Simulation summary

At the rev-vdW-DF2 level, In in place of one N atom in the top plane of the N-terminated ε-TaN(10-11) surface (In relaxes off the site) (remark: metastable, as the impurity lies lower away from the site) shows a height of In above the clean surface's top atoms of 1.31 Å, a displacement of In from the lattice site of 1.93 Å, a distance from In to the nearest N of 2.54 Å, a distance from In to the nearest Ta of 3.00 Å, a Bader charge of In of 0.01 e and a largest displacement of a host atom of 0.11 Å.